DFT results

1. Y3PtLi2 (P-3m1): LAK electronic DOS in a window of about ±0.2 eV centered on the Fermi energy 0.551 states/eV per atom
2. MnNi6Hg (P-6m2), lattice parameters set to MnNi6Zn values: r²SCAN-L net spin moment 0.8 μ_B/atom
3. monoclinic Ga2S3 (Cc), +1.2% biaxial strain in the (001) plane: r2SCAN electron band mass 0.29 mₑ
4. CeRhIn (P-62m), ε_biax = -0.75% in the (0001) plane: r2SCAN a-axis length 7.519 angstrom, length of lattice vector c 3.982 angstrom, density ρ 9.144 g/cm^3, mean distance to the closest neighbouring atom 2.862 angstrom, minimum first-shell distance around Rh 2.742 angstrom, longest Rh–neighbour distance in the first coordination sphere 3.017 angstrom; vs measured: unstrained CeRhIn (Fe2P type, P-62m): a = 7.547, c = 4.05 Å
5. ordered Pb3Mo0.5W1.5O9 (R3): PBEsol computed E_g 2.5 eV
6. ZrFeCo4 (F-43m), -1.2% biaxial strain in the (001) plane: CHGNet 0.3.0 (machine-learned potential) E_strain 1.963 meV per atom, mean in-plane stress σ_∥ (positive = tensile) -2.130 GPa
7. AsOI (P-1): LDA harmonic mean of the directional hole effective masses 1.322 mₑ
8. V2Se3 (C2/m): r²SCAN+D3(BJ) (remark: doubtful: the average over energy may be far from the value at the Fermi level itself, and can even change the other way) electronic DOS in a window of about ±0.2 eV centered on the Fermi energy 0.367 states/eV per atom